Calculated properties

formula; symmetry; system; functional; result
corundum-type Mg4Ta2O9; P-3c1; -; HSE06; "calculated smallest direct band-gap energy E_g,dir 5.97 eV; calculated E_gap with SO coupling 5.91 eV"
ScGeAsTe4; Pnma; -; HSE06; calculated smallest direct band-gap energy E_g,dir 0.59 eV
cubic Ir2 Mg1 Se4; Fd-3m; -; HSE06; calculated smallest direct band-gap energy E_g,dir 1.91 eV
NbSbO5; P21/c; -; HSE06; "calculated smallest direct band-gap energy E_g,dir 4.36 eV; calculated E_gap with SO coupling 4.36 eV; ρ_calc 5.90 g/cm³; signed distance to the hull of all other phases (positive above) -18 meV per atom"
K3Na3Sc2In4O12; C2/m; -; HSE06; calculated smallest direct band-gap energy E_g,dir 4.25 eV
BiSiSe3; R-3; -; HSE06+D3; "calculated smallest direct band-gap energy E_g,dir 1.14 eV; ρ_calc 6.12 g/cm³; signed distance to the hull of all other phases (positive above) -20 meV per atom"
orthorhombic O8 Sn1 Ti3; Immm; -; r2SCAN; calculated smallest direct band-gap energy E_g,dir 2.21 eV
NaGa3N3H; P3m1; -; HSE06; "calculated smallest direct band-gap energy E_g,dir 2.36 eV; ρ_calc 4.90 g/cm³; signed distance to the hull of all other phases (positive above) 45 meV per atom"
monoclinic Cu1 Mn2 Re1 Si5; Cm; spin polarisation off; r2SCAN; calculated smallest direct band-gap energy E_g,dir 0.54 eV
rhombohedral Li3 Nb1 O12 Ti4; R3; -; HSE06; "calculated smallest direct band-gap energy E_g,dir 4.49 eV; calculated E_gap with SO coupling 4.39 eV"
CsBaSb; P63/mmc; -; HSE06; "calculated smallest direct band-gap energy E_g,dir 1.26 eV; calculated E_gap with SO coupling 0.98 eV"
tetragonal B4 Fe1; P4_2/nmc; -; r2SCAN; calculated smallest direct band-gap energy E_g,dir 2.00 eV